Formula	Space group	System	Method	Result
orthorhombic Ta$_2$Nb$_4$CN$_5$	Pmm2, no. 25	hafnium atom occupying a tantalum lattice site (next to 6 N), 1 of 8 replaced	r2SCAN+SOC	electronic DOS in a window of about ±0.4 eV centered on the Fermi energy 0.338 states/eV per atom
monoclinic Ru$_5$Rh	C2/m, no. 12	neutral ruthenium vacancy (site 5 of 5), 36 atoms per supercell	DFT-r2SCAN	electronic DOS in a window of about ±0.4 eV centered on the Fermi energy 0.925 states/eV per atom
Nb2CuAl3	P63/mmc	-	OFR2	electronic DOS in a window of about ±0.4 eV centered on the Fermi energy 0.350 states/eV per atom
EuTa2O6	P4/mmm	-	DFT-r2SCAN	electronic DOS in a window of about ±0.4 eV centered on the Fermi energy 0.991 states/eV per atom; spin polarisation of the electronic states near the Fermi level 93.43 %; maximum local spin moment 6.730 μB